Simulation summary

When Ir(C2H4)2(acac) adsorbed on Ir(111) precovered with 5.0 C2H5 per nm² (1.61 nm² cell, acac: acetylacetonate) is calculated with rev-vdW-DF2, the sum of net atomic Bader charges over the adsorbate is 0.08 e, the work function change upon adsorption, ΔΦ is -0.10 eV and the highest unscaled harmonic adsorbate frequency ω_max is 3106 1/cm.
We ran HSE06 ΔSCF on r2SCAN+rVV10 geometries on an O atom (in C4H12O4Ti; bonded to C and Ti; O-C 1.40 Å, O-Ti 1.81 Å; one of 2 alike) of reacted Ti(OMe)4 (turned into C4H12ClO4Ti (with Cl from the slab, on Si)) on Cl-terminated Si(100)-(2×1) (one Cl per dimer atom) (coverage 0.85 per nm²) (remark: not checked against measurements; other products may be lower) and found that its core-level O 1s binding-energy shift (relative to O bonded to C and Ti in gaseous Ti(OMe)4) is -0.42 eV.
When P on Ge's site next to a vacancy of Si in zinc-blende SiGe (F-43m) (an ordered alloy, charge -1, C3v symmetry, atom: the defect's P, with 3 Si as neighbours) is calculated with r2SCAN (remark: the ground state's spin is unsure; another spin is lower in r2SCAN), the single-atom spring constant k_max along the stiffest direction with all other atoms clamped is 12.0 eV/Å², the self-force constant along the middle principal axis with the rest of the lattice frozen is 12.0 eV/Å² and the on-site IFC (softest axis, other atoms fixed) is 5.65 eV/Å².
We ran RPBE on rescaled r2SCAN geometries on a free-standing 1.18 nm diameter [110] nanowire of Os2Al3 (I4/mmm) (35 atoms per repeat, as Al21Os14) (remark: not checked against measurements; partly reconstructed from the ideal cut) and found that its energy per atom relative to the bulk crystal at 0 K is 0.642 eV atom⁻¹ and its excess energy normalized by the nominal surface area at 0 K is 2.16 J/m2.